Simulation summary

- Lu7Y8InO32 in Cm: r2SCAN energy of formation -3.09 eV/atom
- Al4GeO8 in C2/m, point defect Mg_i: the study of a defect (r2SCAN, against HSE06's band edges) defect's formation energy in mid-gap, under the growth that favours it 1.55 eV, interstitial's formation energy in mid-gap, from its element -1.91 eV